Simulation summary

Task: estimate the DFT (r2SCAN) result for C6 Cr1 Nb2 Ta3 (P3m1, trigonal) (-3% uniaxial strain along [1-100]).
Answer: density of states within about 0.4 eV of the Fermi energy 0.308 states/eV per atom, spin polarization ratio near the Fermi energy 1.41 % and max. atomic spin moment m_s 2.131 Bohr magnetons

Task: estimate the HISS result for Ag6 Al1 Mg8 Sn1 (I4/mmm, tetragonal).
Answer: density of states within about 0.4 eV of the Fermi energy 0.261 states/eV per atom

Q: What does LAK give for Nb1 O8 Ti1 V2 (P2/m, monoclinic)?
A: The density of states within about 0.4 eV of the Fermi energy is 0.282 states/eV per atom, the spin polarization ratio near the Fermi energy is 97.37 % and the max. atomic spin moment m_s is 1.405 Bohr magnetons.

Q: What does DFT (r2SCAN) give for Y4AuAsSe2 (P2/m)?
A: The density of states within about 0.4 eV of the Fermi energy is 0.536 states/eV per atom.